DFT results

Na3PSe2S2 in Fmm2
functional: r2SCAN+rVV10
formation energy: -0.98 eV per atom

monoclinic Ba1 S2 Sn1 in P21/c
functional: r2SCAN+rVV10
density: 4.74 g/cm³
energy above competing phases: 37 meV/atom
cohesive energy: 4.45 eV/atom
measured: density 4.6298 g/cm³ (monoclinic, from X-ray cell)